Computed values

MoV2SrO8 (space group C2/m) (under biaxial strain of -2.25% in the (010) plane) was studied in HSE06 hybrid DFT, where its largest single-site spin moment (m_max) equals 1.510 Bohr magnetons.

Within HSE06 hybrid DFT, K6H2ClF3 (space group Cm) is found to have a mass per unit volume of 2.026 g/cm³, a mean NN distance of 2.746 Å, an a of 20.68 Å, a cell parameter along the b axis of 3.979 Å, a lattice parameter c of 6.951 Å and a lattice angle β of the conventional cell of 109.4 degrees.